DFT results

Within HSE06-D3(BJ)//r²SCAN+rVV10, tricarbonyl(trimethylenemethane)ruthenium adsorbed on a full inhibitor layer of (dimethylamino)trimethylsilane (bound by SiMe3(NMe2) + H* → SiC3H9* + C2H7N; 3.4 per nm²) on silicon (100)-(2×1) surface in which every dimer carries one OH group and one hydrogen atom (OH always on the same side of the row) (simulation cell cross-section 1.18 nm²) (remark: not checked against measurements) is found to have a molecular adsorption energy (negative if bound) of -0.42 eV.
Within HSE06-D3(BJ)//r²SCAN+rVV10, H2 adsorbed on amorphous WO3 with 4.1 OH per nm² (a model of tungsten's native oxide), carrying the product of O-H* + Mo(MeCp)(CO)2(NO) → O-Mo(CO)2(NO)* + MeCpH (simulation cell cross-section 1.46 nm²) (remark: not checked against measurements; includes a rearrangement of the surface; one patch of a glass that a learned potential made; the precursor's own reaction is doubtful) is found to have a molecular adsorption energy (negative if bound) of -0.41 eV.
Within optB88-vdW//r²SCAN+rVV10, bis(ethylcyclopentadienyl)ruthenium adsorbed on a full inhibitor layer of (dimethylamino)dimethyl(3,3,3-trifluoropropyl)silane (bound by SiMe2(C2H4CF3)(NMe2) + H* → SiC5H10F3* + C2H7N; 2.1 per nm²), less one molecule per cell, on amorphous SiO2 with 4.1×10¹⁴ OH/cm² (simulation cell cross-section 1.45 nm²) (remark: not checked against measurements; one patch of a glass that a learned potential made; the slab has a lower form) is found to have a molecular adsorption energy (negative if bound) of -1.47 eV.
HfCl4 adsorbed on a full inhibitor layer of 1,2-ethanedithiol (bound by ethanedithiol → C2H5S2* + ½ H2; 3.4 per nm²), less one molecule per cell, on bare W(110) (1.48 nm² cell) was studied in r²SCAN+rVV10 (remark: not checked against measurements), where its molecular adsorption energy (negative if bound) equals -2.64 eV.
Within r²SCAN+rVV10, MoO2Cl2 adsorbed on chlorinated m-HfO2(-111) (2.3 terminal Cl/nm², 6.9 bridging Cl/nm²) (simulation cell cross-section 1.31 nm²) (remark: not checked against measurements; includes the strain of a crowded layer) is found to have a molecular adsorption energy (negative if bound) of -0.47 eV.
MoF6 adsorbed on Ru(0001) slab carrying a complete H adlayer in the fcc hollows (simulation cell cross-section 1.01 nm²) was studied in optB88-vdW//r²SCAN+rVV10 (remark: not checked against measurements; a structure isn't fully relaxed), where its molecular adsorption energy (negative if bound) equals -0.62 eV.
Within rev-vdW-DF2//r²SCAN+rVV10, MoCl5 adsorbed on a full inhibitor layer of octylphosphonic acid (bound by OctPO3H2 → PC8H18O3* + ½ H2; 5.0 per nm²) on clean TiN(100) (simulation cell cross-section 1.78 nm²) (remark: not checked against measurements; the adsorbed precursor is ionized, so this holds only at about one per cell) is found to have a molecular adsorption energy (negative if bound) of -0.87 eV.
Within rev-vdW-DF2//r²SCAN+rVV10, (cyclopentadienyl)indium adsorbed on a full inhibitor layer of (dimethylamino)trimethylsilane (bound by SiMe3(NMe2) → SiC5H14N* + ½ H2; 2.0 per nm²) on bare Mo(110) surface (simulation cell cross-section 1.54 nm²) (remark: not checked against measurements; it binds more strongly between the inhibitors) is found to have a molecular adsorption energy (negative if bound) of -0.36 eV.
Within r²SCAN+rVV10, (cyclopentadienyl)tris(dimethylamido)hafnium adsorbed on OH-terminated hexagonal La2O3(0001) at a coverage of 10.0 OH nm⁻² (simulation cell cross-section 1.20 nm²) (remark: not checked against measurements; includes a rearrangement of the surface; the slab has a lower form; the surface has many forms, and lower ones may exist) is found to have a molecular adsorption energy (negative if bound) of -1.39 eV.
H2O adsorbed on a full inhibitor layer of thiophene (bound by thiophene → C4H3S* + ½ H2; 4.7 per nm²) on bare Cu(111) surface (simulation cell cross-section 1.48 nm²) was studied in optB88-vdW//r²SCAN+rVV10 (remark: r2SCAN+rVV10 missed its lab check on layers' densities and losses; includes a rearrangement of the surface; the reference surface relaxed to a lower form), where its molecular adsorption energy (negative if bound) equals -0.28 eV.
HfCl4 adsorbed on a full inhibitor layer of octylphosphonic acid (bound by OctPO3H2 + NH2* → PC8H18O3* + NH3; 4.3 per nm²) on amorphous Si3N4 film surface with NH2 and NH site densities of 4.3 and 4.3 nm⁻², respectively (simulation cell cross-section 1.16 nm²) was studied in rev-vdW-DF2//r²SCAN+rVV10 (remark: not checked against measurements; one patch of a glass that a learned potential made; the slab has a lower form), where its molecular adsorption energy (negative if bound) equals -0.32 eV.
Within HSE06-D3(BJ)//r²SCAN+rVV10, tetrakis(dimethylamido)hafnium adsorbed on a full inhibitor layer of bis(dimethylamino)dimethylsilane (bound by SiMe2(NMe2)2 + H* → SiC4H12N* + C2H7N; 2.0 per nm²) on a-MoO3 surface (4.1 OH nm⁻²) representing the native oxide of molybdenum (simulation cell cross-section 1.46 nm²) (remark: not checked against measurements; includes a rearrangement of the surface; one patch of a glass that a learned potential made) is found to have a molecular adsorption energy (negative if bound) of -1.21 eV.